Task: estimate the PBEsol result for AgCu2AlIn3 (#38) (remark: doubtful: the cell and its end members may not have kept one structure).
Answer: AgCu2Al4–AgCu2In4 mixing energy (I4mm endmembers as reference) 39.99 meV atom⁻¹

Task: estimate the PBEsol result for AgCu2Al2In2 (#38) (remark: doubtful: the cell and its end members may not have kept one structure).
Answer: AgCu2Al4–AgCu2In4 mixing energy (I4mm endmembers as reference) 62.64 meV atom⁻¹